| crystal | space group | system | method | remark | computed Eg (direct) [eV] | experiment |
|---|---|---|---|---|---|---|
| CaCdAsCl | R-3m | - | B3LYP | - | 2.211 | - |
| Ba5P4 | Cmce | - | r²SCAN | - | 1.357 | - |
| Y2CF2 | P-3m1 | - | DFT-LDA | - | 1.142 | - |
| RbC2O2 | C2/m | - | DD-PBE0 | - | 6.238 | - |
| ZrSnO4 | I-4m2 | - | HSE | - | 5.258 | - |
| Cs2K2CdP2 | R-3m | - | optB88-vdW | - | 0.958 | - |
| CuAu-ordered Ga2PAs | P-4m2 | - | r2SCANh | - | 2.069 | GaP0.5As0.5 (alloy, F-43m): smallest direct gap = 2.04 eV (polycrystal, 1e+17 carriers per cm³, 300 K, electroreflectance) |
| CaZrN2 | R-3m | - | LC-ωPBE | - | 7.275 | - |
| GaAl4N5 | I4/m | - | AK13 | - | 4.785 | - |
| CTe2 | Pa-3 | - | HSE06+D3(BJ) | - | 1.721 | - |
| GeSc2Se4 | R3m | - | r²SCAN | - | 0.902 | - |
| LiMgRhH6 | F-43m | - | GGA-PBEsol | - | 3.428 | - |
| GaIn4P2As3 | I-4m2 | - | GGA-PBEsol | doubtful: the gap is so narrow that the bands may be crossed or inverted | 0.020 | - |
| GaBr2I | P-1 | 6 GPa | HSE06+D3 | - | 3.545 | - |
| Ga5N4P | Imm2 | - | r²SCAN | doubtful: the gap is so narrow that the bands may be crossed or inverted | 0.131 | - |
| In3P2As | P3m1 | - | HSE | - | 0.951 | - |